Simulation summary

With ωB97X-D3(BJ), we obtain for gaseous Ir(PF3)2⁺ (singlet, cation of: bis(trifluorophosphine)iridium) a r(Ir-P) (center to ligand) of 2.115 angstrom and a P–Ir–P angle of 90 degrees.